DFT results

Within transition-state theory on rev-vdW-DF2//r2SCAN+rVV10, the reaction O-SnMe3* + H2O → O-SnMe2(OH)* + CH4 (co-reactant's ligand exchange; following O-H* + SnMe4 → O-SnMe3* + CH4; the grafted Sn is bonded to one O of the surface) on α-cristobalite SiO₂(101) surface with 4.9 single silanol groups/nm² (1.63 nm² supercell) (remark: r2SCAN+rVV10 missed its lab check on barriers) is found to have a log10 of the rate constant of crossing the barrier in s⁻¹ (from the adsorbed state, 300 °C) of 1.0 and a log10 of the rate constant of crossing the barrier in s⁻¹ (from the adsorbed state, 400 °C) of 2.8.
The etch step (*N)2(*NH)Sn(NH2) + HF(g) → (*N)2(*NH)SnF + NH3(g) (HF replacing NH2; Sn in place of the reacting Si atom) on β-Si3N4(0001) with 6.0 NH2 and 6.0 NH per nm² (1.50 nm² cell) was studied in transition-state theory on rev-vdW-DF2//r2SCAN+rVV10 (remark: r2SCAN+rVV10 missed its lab check on barriers), where its log10 of the rate constant of crossing the barrier in s⁻¹ (from the adsorbed state, 25 °C) equals 7.3, its log10 of the rate constant of crossing the barrier in s⁻¹ (from the adsorbed state, 250 °C) equals 9.6 and its log10 of the rate constant of crossing the barrier in s⁻¹ (from the adsorbed state, 600 °C) equals 10.8.